DFT-r2SCAN gives a gallium-for-magnesium substitution (GaMg) in MgIn2SnAs4 (space group I-42m, #121) (1 in every 4 substituted) an energy of substitution of 1.25 eV. vdW-DF2 predicts that a (010)-oriented surface of Cd3Zn2S3Te2 (space group Cm, #8) (4.2 Å thick layer) (remark: doubtful: it includes the strain energy of another functional's geometry) has a specific surface energy of 0.26 J/m2. DFT-PBEsol predicts that Au5CuBi4 (space group I4, #79) has an a-axis lattice constant of 8.590 Å, a c of 5.951 Å, a ρ of 14.25 g/cc, a mean NN distance of 2.749 Å and a smallest interatomic separation of 2.631 Å. DFT-r2SCAN gives scandium at a substitutional site (Sc_V) in V (space group Im-3m, #229) (1 in every 32 substituted) a DOS within ~0.4 eV of EF of 1.582 states/eV per atom.